formula & symmetry & case & functional & remark & total spin moment m$_s$ of the cell [μB] & maximum atom-resolved spin moment [μB] \\
\hline
tetragonal ordered In$_{0.5}$Ga$_{0.25}$Al$_{0.25}$N & I$\bar{4}$, No. 82 & substitutional Pb impurity at the In site (PbIn) (site 1 of 2), 1-in-8 replacement & DFT (PBE) & doubtful & 0.110 & 0.016 \\